rhombohedral lithium magnesium hydride (LiMgH3) in R3c, no. 161, [11-20]–[1-100] shear strain: +2.25% by DFT (PBEsol) (remark: without LO-TO splitting) => highest zone-center phonon 1375 cm⁻¹